Simulation summary

ωB97M-V/SMD//B3LYP-D4 with no outer waters run on [MoO₂(C₂HO₄)(C₂H₂O₄)(C₂O₄)]⁻ in aqueous solution, distorted octahedral, singlet, ligand bound by 4 carboxyl O, protonated at carboxyl O ×3; ligand, in any protonation state: oxalate finished: min. WBI, Mo–O(ligand carboxyl) = 0.13, maximum Mo–O(carboxyl) Wiberg bond index (WBI) = 0.53, min. WBI(Mo=O) = 1.68, highest Mo–oxo Wiberg bond order = 1.86